Computed values

amorphous InGaZnO4, O atom (bonded to 1 In, 1 Ga and 2 Zn; 3.48 Å from the defect) at an O vacancy (charge 0; the missing O was bonded to 1 In and 3 Ga; nearest metals Ga at 1.8 Å, Ga at 2.3 Å, Ga at 2.3 Å, In at 2.4 Å and Ga at 3.6 Å); HSE06 on r2SCAN geometries (remark: such values missed their lab check; a learned potential made the glass; it may ionize in a larger cell); quadrupole coupling C_Q of ¹⁷O: 3.80 MHz